Simulation summary

Boltzmann equation in r2SCAN predicts that AlCr3Mn2Se8 in R-3m, No. 166 has a ratio of coherence conductivity κ_c to total lattice thermal conductivity κ_L at room temperature (BTE with the r2SCAN functional) of 1.82 % and a mode-averaged phonon linewidth normalized by frequency at room temperature with the r2SCAN meta-GGA of 0.7 %.

HSE06 hybrid DFT predicts that GeVO4 in I41/amd (remark: with a line 82% as strong at 363 cm⁻¹) has a frequency of the highest-intensity Raman-active mode at the HSE06 level of 166 1/cm.

r2SCAN meta-GGA predicts that the AsCu3S2Se2 (11-1) surface in C2, No. 5 has an E_surf of 0.33 J m-2.

r2SCAN meta-GGA gives PbGd2Se4 in P2/m a net magnetization of 0.00 μB/atom.

HSE06 hybrid DFT predicts that beta-Ge3N4 in P63/m (wavelength: 589) has a refractive index n at 589 nm from the HSE06 band structure of 2.09 and a birefringence at 589 nm from the HSE06 band structure of 0.029.

AMSET without the carriers' screening of phonons (r2SCAN's bands fitted to HSE06's, with spin-orbit coupling) predicts that GaInO4Zn in R3m, No. 160 has a μ_n at 900 K from AMSET of 24 cm²/(V s), a peak n-type thermoelectric power factor S²σ at 900 K from AMSET of 2.9 μW/(cm K²), an AMSET-predicted Seebeck coefficient α at 900 K for 10¹⁹ cm⁻³ electron doping of -248 uV/K, a zT_max (n-type, 900 K, assumed κ_lat) of 0.21, a second-best-axis μ_n at 900 K computed with AMSET of 24 cm²/(V s) and a Fröhlich scattering rate for electrons in the pristine material at 900 K of 268.5 per ps.

r2SCAN meta-GGA gives Bi2O6W in Aea2, No. 41 (temperature: 300) a lattice contribution to the thermal conductivity at room temperature, maximized over direction (Boltzmann equation, r2SCAN functional) of 2.39 W/m-K, an isotopically pure average lattice thermal conductivity at room temperature (r2SCAN, BTE) of 1.97 W/m-K, a Γ_4ph/Γ_total of heat-carrying phonons at room temperature (r2SCAN, BTE) of 11.4 %, a r2SCAN BTE mean free path Λ_50 at 50% thermal conductivity accumulation at room temperature of 3.1 nm, a lattice thermal conductivity κ_a at room temperature from r2SCAN BTE calculations of 2.29 W/m-K and a r2SCAN lattice thermal conductivity κ_L in the b direction at room temperature from the phonon Boltzmann equation of 1.22 W/m-K.

r2SCAN+rVV10 gives O4Tl2W in P-3m1, No. 164 a net magnetization of 0.00 μB/atom.